Simulation summary

crystal	symmetry	theory	remark	highest optical phonon frequency at Γ [cm⁻¹]
rock-salt LaP	Fm-3m	PW91	without LO-TO splitting	160